Simulation summary

cubic CsCl(110)/cubic BeSe(110) interface | r2SCAN+rVV10 | W_sep 0.188 J/m² | minimum interfacial distance 3.66 Å | interface dipole (ID) -0.248 eV
P-Ti3AlC(100)/fcc Cu(111) interface, coincidence cell 4 | r2SCAN+rVV10 | W_sep 3.16 J/m² | minimum interfacial distance 2.39 Å | contact potential difference V_CPD -0.963 eV
cubic FeSi(100)/tetragonal BPO4(100) interface | r2SCAN+rVV10 | W_sep 0.398 J/m² | minimum interfacial distance 2.16 Å | interface dipole (ID) 0.904 eV
I-4 ZnGa2Te4(100) on C2/m Ga2O3(100) | r2SCAN+rVV10 | W_sep 0.196 J/m² | minimum interfacial distance 3.12 Å | interface dipole (ID) -0.324 eV
P-AuBr(001)/tetragonal SnO2(110) interface | r2SCAN+rVV10 | W_sep 0.271 J/m² | minimum interfacial distance 2.93 Å | interface dipole (ID) -0.459 eV
cubic GaP(100)/monoclinic Y2MoO6(100) interface | r2SCAN+rVV10 | W_sep 0.735 J/m² | minimum interfacial distance 1.96 Å | interface dipole (ID) 0.904 eV
cubic InSb(110)/cubic FeSi(110) interface | r2SCAN+rVV10 | W_sep 2.00 J/m² | minimum interfacial distance 2.62 Å | interface dipole (ID) -1.24 eV
cubic RuTe2(100)/cubic Ge(100) interface | r2SCAN+rVV10 | W_sep 1.44 J/m² | minimum interfacial distance 2.57 Å | interface dipole (ID) 0.00664 eV
monoclinic Zn3Mo2O9(10-2)/rhombohedral Al2O3(01-12) interface, coincidence cell 2 | r2SCAN+rVV10 | W_sep 1.16 J/m² | minimum interfacial distance 1.85 Å | interface dipole (ID) 0.163 eV
3C-Ag(100)/cubic LaTe(100) interface | r2SCAN+rVV10 | W_sep 1.23 J/m² | minimum interfacial distance 2.91 Å | contact potential difference V_CPD 1.54 eV
Pnma PtSi(011) on Fm-3m Rh(111), fit 2 | r2SCAN+rVV10 | W_sep 3.77 J/m² | minimum interfacial distance 2.20 Å | contact potential difference V_CPD -0.125 eV
hexagonal Pr(0001)/hexagonal Zr(0001) interface | r2SCAN+rVV10 | W_sep 2.51 J/m² | minimum interfacial distance 3.14 Å | contact potential difference V_CPD -1.02 eV